Simulation summary

crystal & symmetry & system & theory & remark & result \\
\hline
Sc-doped wurtzite GaN with Sc on 20.8% of cation sites & - & σ = 0, Ga$_{38}$Sc$_{10}$N$_{48}$ SQS (one configuration), homogeneous P reversal, wurtzite → h-BN-like → inverted wurtzite & r2SCAN+rVV10 & not checked against measurements & polarization reversal barrier 303.8 meV per formula unit; ΔE between final and initial polarization states, E$_{final}$ − E$_{initial}$, with dopants kept on their original sites 0.8 meV per formula unit \\
BN & F-43m & slip by 1/2[1-10] on (111), in the shuffle set, under 3% compressive strain along the plane's normal, counting the work against that constant stress & HSE06 on r2SCAN geometries & not checked against measurements & unstable stacking-fault energy, relaxed only along the normal 8536 mJ/m² \\
quartz (silicon(IV) oxide) & P3$_{2}$21, no. 154 & $\mathrm{Y_{Si}}$ center, q = 0, S = 1/2, approximately C1 symmetry & DFT-HSE06 & - & total spin population on the O atoms 1.01 electrons; total spin population on the Si atoms 0.00 electrons; total spin population on the Y atoms -0.01 electrons \\
amorphous Ga-Zn oxide (Ga:Zn = 1:2) & - & O atom (bonded to 1 Ga and 3 Zn at 1.94 to 2.11 Å), defect-free, quenched sample 2 & DFT-r2SCAN & such values missed their lab check; a learned potential made the glass & electric quadrupole coupling constant C_Q of the O-17 nucleus 2.76 MHz; asymmetry η$_{Q}$ of the quadrupole coupling tensor 0.64 \\
gaseous WOCl4(SMe2) & - & name: tetrachloro(dimethyl sulfide)oxotungsten & ωB97M-V//ωB97X-D3(BJ) & DFT may falsely share the charge between the ion's pieces & energy of the optimised cation (weakly bound fragments) relative to the cation at the neutral geometry -0.88 eV \\
cubic ruthenium monoaluminide & Pm$\bar{3}$m, no. 221 & free-standing (110) slab, 0.63 nm thick,, thickness: 3 atomic layers, adsorbate: Cl (ordered, top side only), coverage: 7.9 atoms/nm² & DFT-r2SCAN & this method missed its lab check on elements' work functions; magnetic here, unlike the bulk, perhaps spuriously & average work function of the top and bottom surfaces 4.74 eV \\
SiHCl$_{3}$ adsorbed on the Si-terminated C54-TiSi$_{2}$(111) surface precovered with 8.8 Si atoms/nm² & - & surface cell area 1.36 nm² & rev-vdW-DF2 & - & q$_{Bader}$(ads) -0.06 e; adsorption-induced work function shift Δφ 0.15 eV; largest harmonic frequency of the adsorbed species 2200 cm-1 \\
the reaction CH3NH2* → CH3NH* + H* on Al/Rh-terminated RhAl(110) & - & - & rev-vdW-DF2 & not checked against measurements & reaction energy for separately adsorbed reactants and products -0.06 eV \\
gas-phase reaction Ti(NHtBu)(NMe2)3 → Ti(NH2)(NMe2)3 + Me2C=CH2 & - & - & PBE0-D3(BJ) & - & transition-state imaginary wavenumber (magnitude) 812 cm-1; breaking C-H bond length in the transition state 1.742 Å; breaking N-C bond length in the transition state 1.562 Å; TS N-H bond distance (bond being made) 1.126 Å \\
a 6-atom Al cluster on monolayer 1T-PtSe2 & - & lowest form found, unreacted with the surface & DFT-PBEsol & the same calculation in r2SCAN+rVV10 missed its lab check; a larger cell may hold a lower, longer shape; rests on an intact structure that is metastable against reacting with the surface; the program warned about an electronic state & dissociation energy for loss of one atom as an isolated adatom 0.81 eV \\
NbCl$_{5}$* → NbCl$_{4}$* + Cl* on the Si-terminated NbSi$_{2}$(10$\bar{1}$2) surface & - & - & harmonic transition-state theory on optB88-vdW//rev-vdW-DF2 & the same calculation in rev-vdW-DF2 missed its lab check on barriers; the surface itself rearranges; it probably has a faster way to split & log10(k$_{f}$/s⁻¹) at 200 °C 10.5; log10(k$_{f}$/s⁻¹) at 300 °C 11.0; log10(k$_{f}$/s⁻¹) at 400 °C 11.3; log10 of the backward rate constant in site⁻¹ s⁻¹ at 300 °C and unit coverages 5.1; log10 of the reactive sticking probability at 300 °C 0.0 \\
vacancy-compensated Al-doped Pca2₁ HfO$_{2}$, Al on 6.25% of cation sites and vacancies on 1.56% of O sites & - & biaxially strained (+1%) (001) film, one Hf$_{30}$Al$_{2}$O$_{63}$ special quasi-random supercell, monodomain state, direction 1 the long axis and direction 3 the polar axis, with P measured from fluorite & DFT-PBEsol & not checked against measurements & piezoelectric tensor component e$_{33}$ -1.50 C/m²; piezoelectric tensor component e$_{31}$ -2.15 C/m²; piezoelectric tensor component e$_{32}$ -1.49 C/m²; piezoelectric tensor component e$_{15}$ -0.43 C/m²; piezoelectric tensor component e$_{24}$ 0.82 C/m² \\
gas-phase reaction Ga(NEt2)3 + HF → GaF(NEt2)2 + HNEt2 & - & - & ωB97M(2)//PBE0-D3(BJ) & not checked against measurements; the reactants first form a complex; the barrier from the reactants' complex may be much higher & one-step barrier height in enthalpy at 298 K with respect to the free reactants -45.7 kJ/mol \\
electron-impact dissociative attachment of AsH$_{2}$(SiH$_{3}$) gas forming AsH(SiH$_{3}$) and H⁻ & - & - & r2SCAN-D4//ωB97X-D3(BJ) & not checked against measurements & thermochemical reaction threshold ΔE(0 K) 2.35 eV \\
single Al atom adsorbed on the pristine β-Si$_{3}$N$_{4}$(0001) surface & - & no reaction with the surface & r2SCAN+rVV10 & this method missed its lab check; the program warned about an electronic state; the surface is metastable, as it has a lower form & adsorption energy relative to the isolated gas-phase atom (positive = exothermic) 5.18 eV \\
CH$_{3}$N(CH)CH$_{3}$(ads) → CH$_{3}$N(CH)CH$_{2}$(ads) + H(ads) on the Ir(111) surface & - & - & optB88-vdW//rev-vdW-DF2 & not checked against measurements & reaction energy for separately adsorbed reactants and products -0.07 eV \\
electron-impact dissociative attachment of MnF$_{4}$ gas forming MnF$_{3}$ and F⁻ & - & - & ωB97M-V//ωB97X-D3(BJ) & not checked against measurements & thermochemical reaction threshold ΔE(0 K) -1.08 eV \\
aqueous-phase Y–O bond scission by HF + H$_{3}$O⁺ in the Y$_{2}$O$_{3}$ model cluster YF$_{2}$(H$_{2}$O)-OY(OH)$_{2}$(H$_{2}$O) & - & 3 extra explicit H2O, [preassociated etchant] = 1 M, via initial coordination of the entering group to the metal & ωB97M-V/SMD//B3LYP-D4 & this method missed its lab check; includes the metal's uptake of water; the metal may hold too few waters; forms with a further bridge, which can be much lower, were left out & ΔG$_{RC}$ relative to isolated reactants (T = 25 °C) -175.5 kJ/mol; first transition-state free energy referenced to the reactants at infinite separation (yttrium–fluorine bond formation, 25 °C) -162.7 kJ/mol; G(intermediate) − G(separated reactants) at 25 °C (bond intact, new non-aqua ligand on the metal) -218.4 kJ/mol; ΔG of TS2 vs. separated reactants (Y–O cleavage, 25 °C) -176.0 kJ/mol; ΔG of the product complex vs. separated reactants (25 °C) -180.5 kJ/mol \\
Cu$_{2}$O(100) surface bearing 5.6 bridging OH groups per nm², representing the native oxide of copper & - & reaction [C2H5O]* + HfCl4 → Cl* + [C2H5O]HfCl3 at a full inhibitor layer of ethanol (bound by EtOH + OH* → C2H5O* + H2O; 5.6 per nm²), surface cell area 1.43 nm², p = 10 Pa & transition-state theory on HSE06-D3(BJ)//r2SCAN+rVV10 & not checked against measurements; a higher saddle may lie on the way; an unconfirmed saddle; other bonds change too; the separated products may be too high; with estimated vibrations & log10 of the site-normalised net rate (s⁻¹) at 150 °C, parallel reactions not considered -4.8; log10 of the site-normalised net rate (s⁻¹) at 250 °C, parallel reactions not considered -3.9; log10 of the site-normalised net rate (s⁻¹) at 350 °C, parallel reactions not considered -3.3 \\
InGaZnO$_{4}$ (amorphous) & - & Ga atom (bonded to 4 O; 3.41 Å from the defect) at interstitial H (charge -1; as H on metal; nearest metals In at 1.9 Å, Ga at 2.0 Å, Zn at 2.6 Å, Ga at 3.1 Å and Zn at 3.4 Å) & DFT-r2SCAN & such values missed their lab check; a learned potential made the glass; usually not the lowest form at this charge; the sign means little, as η is near 1 & ⁷¹Ga quadrupolar coupling constant C_Q -15.7 MHz; asymmetry η$_{Q}$ of the quadrupole coupling tensor 0.90 \\
tantalum-doped P6₃mc ZnO with 2.08% substitution on the zinc sublattice (8.8×10²⁰ dopant atoms/cm³) & - & neutral impurities periodically arranged on sites of 3m symmetry, undoped crystal's r2SCAN cell dimensions, no spin-orbit interaction & TASK on r2SCAN geometries & not checked against measurements & mean energy of the lowest Ta d level in the conduction band (above the valence band edge) 4.42 eV; bottom of the lowest Ta d level in the conduction band (above the valence band edge) 4.13 eV; top of the lowest Ta d level in the conduction band (above the valence band edge) 4.98 eV; filling of the lowest Ta d level in the conduction band 0.0 %; share on Ta of the lowest Ta d level in the conduction band 50 % \\
oxygen-vacancy–nitrogen complex near the interface of an amorphous HfO$_{2}$ film on amorphous InGa$_{3}$Zn$_{2}$O$_{8}$ & - & 0.1 angstroms inside the HfO$_{2}$ (amorphous) from interface 2 & DFT-HSE06 & one site in one model; this method missed its lab check & isotropic part of the 14N hyperfine tensor at the atom with the largest spin, charge state +2 21.3 MHz \\
wurtzite aluminium nitride & P6$_{3}$mc, no. 186 & $\mathrm{Cl_{i}}$ center, q = +1, w/o free-carrier scattering, directional avg. & r2SCAN + T-matrix and Boltzmann transport & this method missed its lab check on dopants that give free carriers; the defect's scattering is probably a little low & lattice contribution to the thermal conductivity at 300 K with 1 × 10¹⁷ defects per cm³ 343 W/m-K; 300 K lattice thermal conductivity at a defect density of 1E18 cm-3 334 W/m-K; κ$_{L}$ at 300 K with 1 × 10¹⁹ defects/cm³ 275 W/m-K; lattice contribution to the thermal conductivity at 300 K with 1 × 10²⁰ defects per cm³ 137 W/m-K; κ$_{L}$ at 300 K with 1 × 10²¹ defects/cm³ 45.9 W/m-K \\
Si(100)-(2×1), with one F on each dimer atom & - & Cl atom (bonded to Hf; one of 4 alike) of intact adsorbed HfCl4, coverage 0.85 per nm² & HSE06 ΔSCF on r2SCAN+rVV10 geometries & its lab check passed, but had no case like this; at best metastable, as a reacted form is lower & chlorine 2p3/2 ionisation energy referred to the adsorbate-free surface's vacuum level after calibration against a single measured line 205.03 eV \\